| Compound | Space group | Case | Theory | Result |
|---|---|---|---|---|
| AuGaS2 | R-3m, rhombohedral | (11-20) facet, slab thickness = 7.2 Å | HSE06 | ionisation energy 6.72 eV |
| TiNi6Ge6 | P6/mmm, hexagonal | - | MACE-MPA-0 (machine-learned potential) | bulk modulus B_0 159 GPa |